Calculated properties

Within DFT-HSE06, the (010) surface of Ba2ThCu2Se5 (C2/m) (8.4 Å film) is found to have an average nearest-neighbor distance ⟨dNN⟩ of 2.621 Å, a film thickness measured between the outermost atomic centers of 7.479 Å and a shortest nearest-neighbor distance of 2.354 Å.
Within DFT-PBEsol, the (100) surface of BaMn2PAs (I4mm) (t_film = 3.8 Å) is found to have an average nearest-neighbor distance ⟨dNN⟩ of 2.443 Å, a film thickness measured between the outermost atomic centers of 4.308 Å and a shortest nearest-neighbor distance of 2.174 Å.
The (110) surface of Mg5Hf3 (P4/mmm) (t_film = 8.8 Å) was studied in DFT-r2SCAN, where its average nearest-neighbor distance ⟨dNN⟩ equals 3.072 Å, its film thickness measured between the outermost atomic centers equals 6.752 Å and its shortest nearest-neighbor distance equals 2.969 Å.
The (010) surface of PbCd2ZnSe4 (Cm) (t_film = 10.6 Å) was studied in DFT-HSE06, where its average nearest-neighbor distance ⟨dNN⟩ equals 2.559 Å, its film thickness measured between the outermost atomic centers equals 9.314 Å and its shortest nearest-neighbor distance equals 2.370 Å.
The (001) surface of ZrNbSb (I4/mmm) (t_film = 22.3 Å) was studied in DFT-r2SCAN, where its average nearest-neighbor distance ⟨dNN⟩ equals 2.920 Å, its film thickness measured between the outermost atomic centers equals 19.51 Å and its shortest nearest-neighbor distance equals 2.911 Å.
A (110) film of FeCo5Al4 (about 8 Å thick, with Ga for the outermost Al) was studied in DFT-PBEsol, where its average nearest-neighbor distance ⟨dNN⟩ equals 2.398 Å, its distance between the outermost atomic planes equals 6.348 Å and its substituent–host NN distance in the slab equals 2.449 Å.
Within DFT-r2SCAN, the (100) surface of Rh2Pd (I4/mmm) (6.7 Å film) is found to have an average nearest-neighbor distance ⟨dNN⟩ of 2.603 Å, a film thickness measured between the outermost atomic centers of 5.356 Å and a shortest nearest-neighbor distance of 2.567 Å.
Within DFT-r2SCAN, the (001) surface of IrCo6Ni5 (Immm) (t_film = 15.7 Å) is found to have an average nearest-neighbor distance ⟨dNN⟩ of 2.438 Å, a film thickness measured between the outermost atomic centers of 13.81 Å and a shortest nearest-neighbor distance of 2.407 Å.
Within DFT-HSE06, the (110) surface of Cu2CdGeSe4 (Pmn21) (10.4 Å film) is found to have an average nearest-neighbor distance ⟨dNN⟩ of 2.403 Å, a film thickness measured between the outermost atomic centers of 9.639 Å and a shortest nearest-neighbor distance of 2.323 Å.
Within DFT-r2SCAN, the (0001) surface of Mg4IrCu2 (R-3m) (t_film = 7.0 Å) is found to have an average nearest-neighbor distance ⟨dNN⟩ of 2.585 Å, a film thickness measured between the outermost atomic centers of 5.288 Å and a shortest nearest-neighbor distance of 2.541 Å.
Within DFT-r2SCAN, the (10-10) surface of HfTiN2 (P-3m1) (8.9 Å film) is found to have an average nearest-neighbor distance ⟨dNN⟩ of 2.059 Å, a film thickness measured between the outermost atomic centers of 7.976 Å and a shortest nearest-neighbor distance of 1.912 Å.
Within r2SCAN+D3(BJ), a 2D sheet of MoVSe4 (Pm) (1-layer) is found to have an average nearest-neighbor distance ⟨dNN⟩ of 2.487 Å, a distance between the outermost atomic planes of 3.290 Å, a unit-cell parameter a of 3.310 Å and a length of lattice vector b of 5.743 Å.
Within DFT-PBEsol, a thin (010)-oriented layer of yttrium monoaluminate (YAlO3) (thickness: approx. 11 Å, indexing: ordered cell, substitution: Se for outermost O) is found to have an average nearest-neighbor distance ⟨dNN⟩ of 1.979 Å, a distance between the outermost atomic planes of 11.87 Å and a substituent–host NN distance in the slab of 2.348 Å.
The (110) surface of BaAs3 (P21/c) (t_film = 9.9 Å) was studied in DFT-r2SCAN, where its average nearest-neighbor distance ⟨dNN⟩ equals 2.650 Å, its film thickness measured between the outermost atomic centers equals 8.339 Å and its shortest nearest-neighbor distance equals 2.405 Å.
The (111) surface of alpha′-Ag3In (Pm-3m) (t_film = 4.8 Å) was studied in DFT-r2SCAN, where its average nearest-neighbor distance ⟨dNN⟩ equals 2.958 Å, its film thickness measured between the outermost atomic centers equals 2.770 Å and its shortest nearest-neighbor distance equals 2.955 Å.
The (11-20) surface of TiNbC (R3m) (t_film = 6.2 Å) was studied in DFT-r2SCAN, where its average nearest-neighbor distance ⟨dNN⟩ equals 2.082 Å, its film thickness measured between the outermost atomic centers equals 4.620 Å and its shortest nearest-neighbor distance equals 2.025 Å.